- hydroxylated monoclinic HfO2(-111), with 2.3 terminal OH and 2.3 bridging OH per nm², after adsorbing 1.5 HCl per nm², 1.31 nm² cell: HSE06//r2SCAN+rVV10 shift of the vacuum level from the unmodified surface (against the potential deep in the slab) 0.35 eV